[r²SCAN] ReSeTe (space group F-43m): modulus of rigidity = 49 GPa, tensile modulus = 123 GPa
[r²SCAN] Cs₂O₃Sn₂ (space group I2₁3): modulus of rigidity = 13 GPa, tensile modulus = 34 GPa